Computed values

Calculations on LiNiO2 [I41/amd, No. 141] with derived from our DFT code (r2SCAN+U) and from harmonic phonons (PBEsol) yield a ρc_v (PBEsol, harmonic, 298 K) of 3.82 MJ/(m³·K).
With derived from our DFT code (r2SCAN) and from harmonic phonons (PBEsol), we obtain for Li2GeWO6 [R3, No. 146] a ρc_v (PBEsol, harmonic, 298 K) of 3.24 MJ/(m³·K).
With derived from our DFT code (r2SCAN) and from harmonic phonons (PBEsol), we obtain for NaLi3F4 [R-3m, No. 166] a ρc_v (PBEsol, harmonic, 298 K) of 3.92 MJ/(m³·K).
Calculations on ThCr2Si2-type SmCo2Si2 with derived from VASP (r2SCAN) and from harmonic phonons (PBEsol) yield a ρc_v (PBEsol, harmonic, 298 K) of 2.42 MJ/(m³·K).
With derived from our DFT code (r2SCAN) and from harmonic phonons (PBEsol), we obtain for UMoB4 [P6/mmm, No. 191] a ρc_v (PBEsol, harmonic, 298 K) of 2.76 MJ/(m³·K).
Calculations on Sm2CuCoO6 [R-3, No. 148] with derived from VASP (r2SCAN) and from harmonic phonons (PBEsol) yield a ρc_v (PBEsol, harmonic, 298 K) of 3.10 MJ/(m³·K).
Calculations on Ni3MnO4 [R-3m, No. 166] with derived from our DFT code (r2SCAN+U) and from harmonic phonons (PBEsol) yield a ρc_v (PBEsol, harmonic, 298 K) of 3.73 MJ/(m³·K).
With derived from our DFT code (r2SCAN+U) and from harmonic phonons (PBEsol), we obtain for bunsenite (NiO) a ρc_v (PBEsol, harmonic, 298 K) of 3.85 MJ/(m³·K).
Calculations on Li4NpO5 [I4/m, No. 87] with derived from our DFT code (r2SCAN) and from harmonic phonons (PBEsol) yield a ρc_v (PBEsol, harmonic, 298 K) of 3.36 MJ/(m³·K).
With derived from VASP (r2SCAN) and from harmonic phonons (PBEsol), we obtain for AlB2-type ScB2 [P6/mmm] a ρc_v (PBEsol, harmonic, 298 K) of 2.63 MJ/(m³·K).
Calculations on Li2TbO2 [I4/mmm, No. 139] with derived from VASP (r2SCAN) and from harmonic phonons (PBEsol) yield a ρc_v (PBEsol, harmonic, 298 K) of 3.21 MJ/(m³·K).
With derived from our DFT code (r2SCAN+U) and from harmonic phonons (PBEsol), we obtain for MgNiTi2O6 [R3] a ρc_v (PBEsol, harmonic, 298 K) of 3.05 MJ/(m³·K).